Calculated properties

| Formula | Space group | Case | Theory | Remark | net μ_spin per cell [μB] | Largest local spin magnetic moment μ_spin [μB] |
|---|---|---|---|---|---|---|
| calcium molybdate (CaMoO4) | I41/a, #88 | Ta_Mo, 25% Ta substitution | DFT-PBE | doubtful | 0.000 | 0.000 |
| WMoO6 | P4cc, #103 | Nb_Mo, 1 out of 4 | DFT-r2SCAN | doubtful: the moment doesn't fit the electron count, so bands are partly filled on this k-mesh | 0.555 | 0.070 |
| scandia (Sc2O3) | R-3c, #167 | Sc_i^0, 40-atom supercell | DFT (LDA) | doubtful | 0.000 | 0.000 |
| GeSi2O6 | C2, #5 | Sb_Ge, 1 out of 4 | PBEsol+D3(BJ) | - | 1 | 0.199 |
| kotoite-type Mg3B2O6 | - | Va_B^0, 44-atom supercell | DFT-PBE | - | 3 | 0.895 |
| lithium chloride (LiCl) | Immm, #71 | Se_Cl, +1.6% biaxial strain in the (110) plane, 1/16 doping | DFT-PBEsol | - | 1 | 0.463 |
| ilmenite-type MnNiO3 | R-3, #148 | Mg_Mn, 25% Mg substitution | DFT-r2SCAN | not the ground state | 15 | 3.063 |
| Mg2BiSb3O12 | Cmm2, #35 | Va_Mg^0 (site 1 of 2), 36-atom supercell | DFT (LDA) | doubtful: the moment doesn't fit the electron count, so bands are partly filled on this k-mesh | 1.053 | 0.428 |
| ZrSiO4 | Imm2 | Sb substituting for Zr, under -1.5% of biaxial strain in the (110) plane (on the ordered crystal's own axes), 25% Sb | DFT (LDA) | - | 1 | 0.448 |
| Al7P2As5 | R3m | Sn substituting for As (site 4 of 5), 1 in 15 | DFT-r2SCAN | doubtful: the moment doesn't fit the electron count, so bands are partly filled on this k-mesh | 0.556 | 0.069 |
| InGaTe2 | P-6m2 | P substituting for Te (next to 3 Ga), 1 in 16 | PBE+D3(BJ) | doubtful: the moment doesn't fit the electron count, so bands are partly filled on this k-mesh | 0.544 | 0.032 |
| beta-AlGaO3 | C2/m | Zn substituting for Al, 16.7% Zn | PBE+D3(BJ) | - | 1 | 0.120 |
| Al3BN4 | P-42m, #111 | Va_Al^0 (site 2 of 2), 32-atom simulation cell, +2.4% equibiaxial strain parallel to (001) | DFT-r2SCAN | - | 3 | 0.469 |
| Ge3Si3N8 | R3, #146 | Al_Si, 1 out of 6 | DFT (LDA) | - | 1 | 0.131 |
| GeSi5N8 | Pm, #6 | Va_Si^0 (site 1 of 5), 28-atom supercell | DFT-PBE | doubtful: the moment doesn't fit the electron count, so bands are partly filled on this k-mesh | 2.864 | 0.563 |
| AlInGaPSb2 | P21, #4 | Ni_Ga, 1 out of 4 | DFT-PBEsol | doubtful | 0.465 | 0.128 |